When F on O's site in a stack of monoclinic HfO2(010) between TiN(001) electrodes (2.1 Å from the electrode's outer plane at interface 1, at a site bonded to 3 Hf + 1 Ti, 9.4×10¹³ per cm²) is calculated with PBEsol (remark: one site in one model; includes another atom's leaving its site), the Bader electron transfer from the defect to the electrode is 0.49 and the Bader charge of the F atom is -0.77 e.